Calculated properties

Q: What does PBE+D3(BJ) give for CdI2-type PtSe₂?
A: The near-Fermi-level density of states (DOS, window half-width ≈ 0.2 eV) is 0.243 states/eV per atom.

Q: What does DFT-PBE give for B20 NiSi (P213)?
A: The near-Fermi-level density of states (DOS, window half-width ≈ 0.2 eV) is 0.347 states/eV per atom.